HSE06@PBE run on BiInSe3, sheet (remark: doubtful) finished: electron affinity (EA) = 4.85 eV
rSCAN run on InI3, two-dimensional (2D) nanosheet finished: electron affinity (EA) = 4.53 eV
PBEsol+SOC run on TiSSe, two-dimensional (2D) nanosheet (remark: doubtful) finished: electron affinity (EA) = 5.81 eV
revPBE run on GaSe, two-dimensional (2D) nanosheet, +2% biaxial strain in its plane finished: electron affinity (EA) = 3.84 eV
PBE run on GaTe, sheet finished: electron affinity (EA) = 3.88 eV
PBEsol run on Bi2Te3, two-dimensional (2D) nanosheet finished: electron affinity (EA) = 4.21 eV
rSCAN run on GaTeCl, two-dimensional (2D) nanosheet finished: electron affinity (EA) = 4.24 eV
HSE06@PBE run on In3GaSe3S, two-dimensional (2D) nanosheet finished: electron affinity (EA) = 3.83 eV
PBE0@PBE run on ordered WSe1.5Te0.5, two-dimensional (2D) nanosheet (remark: doubtful) finished: electron affinity (EA) = 3.20 eV
PBE run on HfZrS2Se2, two-dimensional (2D) nanosheet finished: electron affinity (EA) = 5.24 eV
PBEsol run on ZrMo2O8, sheet finished: electron affinity (EA) = 5.57 eV
r2SCAN run on HfTiS2Se2, two-dimensional (2D) nanosheet, +2.4% uniaxial strain along a shortest lattice vector, other dimensions held finished: electron affinity (EA) = 5.43 eV
PBEsol+D4 run on GaHO2, two-dimensional (2D) nanosheet finished: electron affinity (EA) = 2.99 eV
optB86b-vdW run on SnGeBi4Te8, two-dimensional (2D) nanosheet (remark: doubtful) finished: electron affinity (EA) = 4.98 eV
rSCAN run on NiClI, two-dimensional (2D) nanosheet (remark: doubtful) finished: electron affinity (EA) = 4.38 eV
MS2 run on GeBiSbTe4, two-dimensional (2D) nanosheet (remark: doubtful) finished: electron affinity (EA) = 4.72 eV
PBE run on ordered W0.5Mo0.5Te2, two-dimensional (2D) nanosheet finished: electron affinity (EA) = 3.70 eV
r2SCAN run on MnSb2F12, sheet, +0.75% uniaxial strain in its plane, at right angles to a shortest lattice vector finished: electron affinity (EA) = 5.64 eV
HSE06@PBE run on Al5Ga3Te4Se4, two-dimensional (2D) nanosheet, -0.8% biaxial strain in its plane (remark: doubtful) finished: electron affinity (EA) = 3.50 eV
HSEsol run on ZnCl2, two-dimensional (2D) nanosheet finished: electron affinity (EA) = 2.59 eV
LDA run on ZrSn3S8, two-dimensional (2D) nanosheet, -1.5% uniaxial strain in its plane, at right angles to a shortest lattice vector finished: electron affinity (EA) = 6.14 eV
LDA run on WMoS4, sheet, +4% biaxial strain in its plane finished: electron affinity (EA) = 4.82 eV
PBE run on SnSb2Te4, two-dimensional (2D) nanosheet finished: electron affinity (EA) = 4.33 eV
HSE06@PBE run on ordered Bi2Se0.5Te2.5, two-dimensional (2D) nanosheet, +3.6% uniaxial strain in its plane, at right angles to a shortest lattice vector, other dimensions held finished: electron affinity (EA) = 4.60 eV
PBE run on Tl3Ga3Se4Te2, sheet (remark: doubtful) finished: electron affinity (EA) = 4.97 eV
PBE0@PBE run on AuHO2, two-dimensional (2D) nanosheet, +0.75% uniaxial strain along a shortest lattice vector (remark: doubtful) finished: electron affinity (EA) = 4.29 eV
PBEsol run on ordered In0.5Ga0.5Se, two-dimensional (2D) nanosheet (remark: doubtful) finished: electron affinity (EA) = 4.22 eV
LDA+SOC run on ordered WS1.5Se0.5, two-dimensional (2D) nanosheet finished: electron affinity (EA) = 4.13 eV
PBE run on SnBi2Te4, sheet finished: electron affinity (EA) = 4.40 eV
PBE run on GeBrI, two-dimensional (2D) nanosheet, +0.5% biaxial strain in its plane (remark: doubtful) finished: electron affinity (EA) = 4.04 eV
r2SCAN run on P2Se3, two-dimensional (2D) nanosheet finished: electron affinity (EA) = 3.57 eV
r2SCAN run on SnMgO2, two-dimensional (2D) nanosheet, -2% biaxial strain in its plane finished: electron affinity (EA) = 2.97 eV